Calculated properties

Au in Fm-3m was studied in PBE, where its unit-cell parameter a equals 4.153 angstrom, its crystallographic density D_x equals 18.26 g cm⁻³, its mean distance to the closest neighbouring atom equals 2.937 angstrom and its Au–neighbour distance averaged over the 12 closest atoms equals 2.937 angstrom. Experiment gives it a = 4.08 Å (fcc) and a density of 19.32 g/cm³ (ccp, 293 K). A hafnium atom occupying an yttrium lattice site (10-fold site) in Y4As2S3 in P-6m2 (1-in-12 replacement) was studied in PBEsol, where its unit-cell parameter a equals 8.115 angstrom, its cell length c equals 3.806 angstrom, its average of the 2 shortest interatomic distances from the doping site equals 2.463 angstrom and its lattice volume change on a per-atom basis equals -1.891 %. A chlorine atom occupying an iodine lattice site (5-fold site) in Cs2Nb2I3Br3 in Amm2 (1-in-9 replacement) was studied in LDA, where its unit-cell parameter a equals 5.723 angstrom, its lattice parameter b equals 7.930 angstrom, its cell length c equals 14.09 angstrom, its average of the 2 shortest interatomic distances from the doping site equals 2.573 angstrom and its lattice volume change on a per-atom basis equals -1.288 %. Within PBEsol, V2InB2 in Cmmm is found to have a unit-cell parameter a of 3.011 angstrom, a lattice parameter b of 12.14 angstrom, a cell length c of 3.084 angstrom, a crystallographic density D_x of 7.020 g cm⁻³, a mean distance to the closest neighbouring atom of 2.089 angstrom and a V–neighbour distance averaged over the 6 closest atoms of 2.237 angstrom. Within PBE+D3(BJ), a bromine atom occupying a sulfur lattice site (next to 3 Ta) in TaWS4 in P-6m2 (1-in-16 replacement) is found to have a unit-cell parameter a of 3.231 angstrom, a cell length c of 12.17 angstrom, an average of the 3 shortest interatomic distances from the doping site of 2.656 angstrom and a lattice volume change on a per-atom basis of 1.418 %. NbWCN in P3m1 was studied in PBE, where its unit-cell parameter a equals 2.963 angstrom and its cell length c equals 17.22 angstrom. Within PBE, an oxygen atom occupying a nitrogen lattice site (site 3 of 3) in Ga3AlN3As in P3m1 (1-in-12 replacement) is found to have a unit-cell parameter a of 3.411 angstrom, a cell length c of 11.38 angstrom, an average of the 4 shortest interatomic distances from the doping site of 2.066 angstrom and a lattice volume change on a per-atom basis of 1.290 %. Bi substituting for Si in A15 Ta3Si in Pm-3n (25% Bi) was studied in PBE, where its unit-cell parameter a equals 5.197 angstrom, its average of the 12 shortest interatomic distances from the doping site equals 3.015 angstrom and its lattice volume change on a per-atom basis equals 4.399 %. Within PBEsol, a tellurium atom occupying an iodine lattice site (11-fold site) in hexagonal BaI2 (8.33% Te doping) is found to have a unit-cell parameter a of 9.133 angstrom, a cell length c of 5.011 angstrom, an average of the 11 shortest interatomic distances from the doping site of 3.931 angstrom and a lattice volume change on a per-atom basis of -0.304 %. Within PBEsol, a gallium atom occupying a silicon lattice site (6-fold site) in Ge3Si3N8 in R-3m (1-in-6 replacement) is found to have a unit-cell parameter a of 5.699 angstrom, a cell length c of 13.89 angstrom, an average of the 6 shortest interatomic distances from the doping site of 2.033 angstrom and a lattice volume change on a per-atom basis of 1.984 %. A cadmium atom occupying an aluminum lattice site in Sc4AlN5 in R-3m (1-in-4 replacement) was studied in PBEsol, where its unit-cell parameter a equals 3.143 angstrom, its cell length c equals 38.09 angstrom, its average of the 6 shortest interatomic distances from the doping site equals 2.281 angstrom and its lattice volume change on a per-atom basis equals 2.252 %. Within LDA, a titanium atom occupying a chromium lattice site in CuCr2Se4 in I41/amd (1-in-8 replacement) is found to have a unit-cell parameter a of 7.154 angstrom, a cell length c of 10.12 angstrom, an average of the 6 shortest interatomic distances from the doping site of 2.515 angstrom and a lattice volume change on a per-atom basis of 0.679 %.